Computed values

r²SCAN run on V3Mn2Ga2 in R-3m, no. 166 finished: magnetic moment = 0.00 μB/atom
r²SCAN run on CaAg2S2 in P-3m1, no. 164 finished: hole mass (in the ab plane) = 1.2 m_e, hole mass (along c) = 0.68 m_e
HSE run on Sr2Pd3Ge in R-3m, no. 166 finished: computed band gap = 0.00 eV
r²SCAN run on Eu4N2HBr in R-3m, no. 166 finished: interband ε2 (0.5 eV) = 17, interband ε2 (0.75 eV) = 13, interband ε2 (1 eV) = 7.1, interband ε2 (1.25 eV) = 5.9, interband ε2 (1.5 eV) = 3.7, interband ε2 (2 eV) = 1.8
r²SCAN run on Mg6Ag2Zn in P-3m1, no. 164 finished: absorption of a small sphere in water (400 to 700 nm) = 8.1 μm²/μm³, absorption of a small sphere in water (700 to 1350 nm) = 2.3 μm²/μm³
r²SCAN+rVV10 run on Ag2HgGeTe3S in Cm, no. 8 finished: hole mass (along b) = 0.22 m_e, hole mass (normal to the ab plane) = 0.56 m_e, hole mass (along a) = 1.6 m_e
r²SCAN run on SrB2TeO6 in R-3, no. 148 finished: shear modulus = 40.3 GPa, Young's modulus = 107 GPa, Poisson ratio = 0.33, density = 4.33 g/cm³, hydrostatic bulk modulus = 101 GPa, universal anisotropy index = 1.7
r²SCAN+U run on MnZrNbO6 in P42nm, no. 102 finished: mean Bader basin volume (Mn) = 7.8 Å³, mean Bader basin volume (Zr) = 10.1 Å³, mean Bader basin volume (Nb) = 9.0 Å³, mean Bader basin volume (O) = 13.2 Å³